| formula | symmetry | functional | calculated energy gap [eV] |
|---|---|---|---|
| KMgSb | P4/nmm | RS-DDH | 1.97 |